Calculated properties

[r2SCAN+rVV10] tetragonal PbLi₄ in I4/m: magnetization M = 0.00 μ_B/atom
[r²SCAN] monoclinic Ir₇Rh₃Ni₂W₄ in Pm: magnetization M = 0.00 μ_B/atom
[HSE06] orthorhombic MoSn₁₅Ti₈O₄₈ in Cmm2 (remark: the magnetic order is undecided): magnetization M = 0.03 μ_B/atom
[r2SCANh] triclinic Sr₃₂Ge₈N₃₁Cl in P1: magnetization M = 0.00 μ_B/atom
[r2SCAN+U] triclinic V₂CuO₅ in P1̄: magnetization M = 0.12 μ_B/atom
[HSE06] tetragonal MgBa₂Si₂O₇ in P4̄2₁m: magnetization M = 0.00 μ_B/atom
[r²SCAN] MnV2Se3 in P63/mmc: magnetization M = 0.00 μ_B/atom
[r2SCAN+rVV10] Sr3Nb2O7 in I4/mmm: magnetization M = 0.00 μ_B/atom